DFT results

When vanadium digermanide (VGe2) in I4/mmm, tetragonal is calculated with OFR2, the energy of formation is -0.10 eV/atom. When HgMg2Te4Zn in Cm, monoclinic is calculated with r2SCAN meta-GGA (remark: doubtful: it includes the strain energy of another functional's geometry), the energy of formation is -0.70 eV/atom. We ran GGA-PBEsol on CaSe3V in Pnma, orthorhombic and found that its energy of formation is -1.10 eV/atom. We ran PET-OMAD-S (machine-learned potential) on BiS4Tl2Y in P2/m, monoclinic and found that its energy of formation is -0.98 eV/atom. When Ga4Y in P21/m, monoclinic is calculated with r2SCAN meta-GGA, the energy of formation is -0.48 eV/atom. When Mg2HfZrIr2Ga2 in P-4m2 is calculated with PET-OMat-S (machine-learned potential), the energy of formation is -0.50 eV/atom. When PbSeSnTe in R3m, rhombohedral is calculated with rVV10, the energy of formation is -0.44 eV/atom. We ran r2SCAN+rVV10 on B2FeNi in Amm2, orthorhombic (remark: doubtful: it includes the strain energy of another functional's geometry) and found that its energy of formation is -0.27 eV/atom. When Al5Mo in P321, trigonal is calculated with PET-OMAD-S (machine-learned potential), the energy of formation is -0.23 eV/atom. We ran DFT-LDA on C3N3V2W4 in P3m1, trigonal (remark: doubtful: it includes the strain energy of another functional's geometry) and found that its energy of formation is -0.59 eV/atom. When CoPdSn6 in R-3, rhombohedral is calculated with HSE06 hybrid DFT, the energy of formation is 0.03 eV/atom. We ran SevenNet-0 (machine-learned potential) on HfMgO7Si2 in C2, monoclinic and found that its energy of formation is -3.05 eV/atom. We ran MACE-MPA-0 (machine-learned potential) on NpTe2 in P4/nmm, tetragonal and found that its energy of formation is -0.68 eV/atom. We ran GGA-PBEsol on B6Mo2Sc in P6/mmm, hexagonal and found that its energy of formation is -0.62 eV/atom. We ran DFT-LDA on Na2SSe3SnZn in Cm, monoclinic (remark: doubtful: it includes the strain energy of another functional's geometry) and found that its energy of formation is -0.73 eV/atom. When KSbSr in P63/mmc, hexagonal is calculated with PBEsol+D3, the energy of formation is -0.83 eV/atom. We ran r2SCAN meta-GGA on Hg2Se5SnZn2 in R3m, rhombohedral and found that its energy of formation is -0.43 eV/atom. When CdSeTeZn in R3m, rhombohedral is calculated with GGA-PBEsol, the energy of formation is -0.43 eV/atom. We ran SevenNet-0 (machine-learned potential) on Co4S3Sb4Se in R3, rhombohedral and found that its energy of formation is -0.33 eV/atom. When LaNbO6Sr2 in C2/m, monoclinic is calculated with HSE06 hybrid DFT, the energy of formation is -3.16 eV/atom. We ran HSE06 hybrid DFT on NiAl7 in I4/mmm and found that its energy of formation is -0.13 eV/atom. We ran GGA-PBEsol on S8Sn2TaW in P3m1, trigonal (remark: doubtful: it includes the strain energy of another functional's geometry) and found that its energy of formation is -0.48 eV/atom. We ran r2SCAN+rVV10 on STeV in P2/m, monoclinic and found that its energy of formation is -0.78 eV/atom. When FeHfInRh in F-43m, cubic is calculated with RPA@r2SCAN, the energy of formation is -0.47 eV/atom. When TaP2 in P6/mmm is calculated with GGA-PBEsol, the energy of formation is 0.14 eV/atom. We ran r2SCAN meta-GGA on Hf4N4RuV in Cm, monoclinic and found that its energy of formation is -1.42 eV/atom. We ran SevenNet-l3i5 (machine-learned potential) on BiO3Sr in C2/m, monoclinic and found that its energy of formation is -1.82 eV/atom. We ran HSE06 hybrid DFT on BaAuSn in Pmmm (remark: doubtful: it includes the strain energy of another functional's geometry) and found that its energy of formation is -0.67 eV/atom. We ran GGA-PBEsol on PdY in Pnma, orthorhombic and found that its energy of formation is -0.90 eV/atom. Experimentally, PdY (phase not stated) has a formation enthalpy of -190 kJ/mol (298 K, high temperature calorimetry). When PdSb2U in P4/nmm, tetragonal is calculated with BLYP (remark: doubtful: it includes the strain energy of another functional's geometry), the energy of formation is -0.30 eV/atom. We ran r2SCAN meta-GGA on LiMnBi in P4/nmm (remark: not the ground state) and found that its energy of formation is -0.24 eV/atom. We ran PET-OMat-S (machine-learned potential) on Al5CuIrMo in P3m1, trigonal and found that its energy of formation is -0.34 eV/atom.